According to LC-ωPBE-D3(BJ)/SMD//B3LYP-D4, the HF$_{2}$⁻-induced splitting of the Ti–O bond in a water-solvated titanium silicate cluster (TiF$_{3}$-OSi(OH)$_{3}$) (3 extra explicit H2O, [etchant] = 1 M, incoming ligand coordinates to the metal first) (remark: this method missed its lab check; includes the metal's uptake of water; the metal may hold too few waters; forms with a further bridge, which can be much lower, were left out) has a ΔG$_{TS4}$ relative to the sum of the isolated reactants (Ti-O scission, T = 25 °C) of -44.5 kJ mol⁻¹ and a ΔG of the product complex vs. separated reactants (25 °C) of -75.1 kJ mol⁻¹. At the ωB97M-V/SMD//B3LYP-D4 level, Si–N bond scission by aqueous HF/H$_{3}$PO$_{4}$ in the SiN_x model cluster Si(NH$_{2}$)$_{3}$-N(SiH$_{3}$)$_{2}$ (associative reaction path, 1 M etchant as a preformed complex, 3 added explicit waters) (remark: this method missed its lab check) shows a ΔG$_{TS4}$ relative to the sum of the isolated reactants (Si-F scission, T = 25 °C) of -41.5 kJ mol⁻¹, a Gibbs free energy of the fourth intermediate (adduct) relative to the separated reactants at 25 °C of -45.2 kJ mol⁻¹, a ΔG for forming the fifth intermediate, an adduct, from the separate reactants at 25 °C of -64.2 kJ mol⁻¹, a G(Int6, adduct) − G(separated reactants) at 25 °C of -110.5 kJ mol⁻¹, a Gibbs free energy of TS7 relative to separated reactants (Si–O cleavage, 25 °C) of -41.2 kJ mol⁻¹ and a G(Int7, adduct) − G(separated reactants) at 25 °C of -58.0 kJ mol⁻¹. At the ωB97M-V/C-PCM//B3LYP-D4 level, hydrolytic Si–N scission by the acid H$_{3}$O⁺(aq) in a SiF$_{3}$-N(SiH$_{3}$)$_{2}$ cluster representing silicon nitride (2 extra explicit H2O, [etchant] = 1 M, associative pathway) (remark: this method missed its lab check) shows a ΔG$_{TS4}$ relative to the sum of the isolated reactants (Si-N scission, T = 25 °C) of 49.1 kJ mol⁻¹ and a ΔG of the product complex vs. separated reactants (25 °C) of -16.6 kJ mol⁻¹. According to ωB97M-V/C-PCM//B3LYP-D4, H$_{2}$SO$_{4}$-promoted Si–N hydrolysis of the silicon nitride model cluster Si(NH$_{2}$)$_{2}$(OH)-NHSiH$_{3}$ in water (associative reaction path, 1 M etchant as a preformed complex, 3 added explicit waters) (remark: this method missed its lab check) has a Gibbs free energy of the fourth transition state (H transfer) relative to the separated reactants at 25 °C of -51.3 kJ mol⁻¹ and a Gibbs free energy of the fourth intermediate (adduct) relative to the separated reactants at 25 °C of -62.2 kJ mol⁻¹. At the ωB97M-V/C-PCM//B3LYP-D4 level, the aqueous cleavage of the Si-O bond of SiF3-OGa(OH)2(H2O) (a cluster model of a silicate of Ga) by acid hydrolysis with H3O⁺ (3 further explicit waters, etchant at 1 mol/L, associative path) (remark: this method missed its lab check; includes the metal's uptake of water; the metal may hold too few waters; forms with a further bridge, which can be much lower, were left out) shows a G(TS4) − G(separated reactants) for Si–O cleavage with H transfer at 25 °C of 12.9 kJ mol⁻¹ and a ΔG of the product complex vs. separated reactants (25 °C) of -6.6 kJ mol⁻¹. At the PBE0-D3(BJ)/SMD//B3LYP-D4 level, Si–O bond cleavage in SiF$_{3}$-OSiH$_{3}$ (a cluster model of SiO$_{2}$) by HF$_{2}$⁻ in aqueous solution (2 extra explicit H2O, [etchant] = 1 M, associative pathway) (remark: this method missed its lab check) shows a ΔG$_{TS4}$ relative to the sum of the isolated reactants (Si-O scission, T = 25 °C) of -15.0 kJ mol⁻¹ and a ΔG of the product complex vs. separated reactants (25 °C) of -31.7 kJ mol⁻¹. At the ωB97M-V/C-PCM//B3LYP-D4 level, the aqueous cleavage of the Si-N bond of SiF3-N(CH3)SiH3 (a cluster model of SiCN) by H3PO4 (3 further explicit waters, etchant at 1 mol/L, associative path) (remark: this method missed its lab check; no saddle was found, so a constrained structure stands in for it) shows a G(TS4) − G(separated reactants) for Si–N cleavage with H transfer at 25 °C of 18.3 kJ mol⁻¹.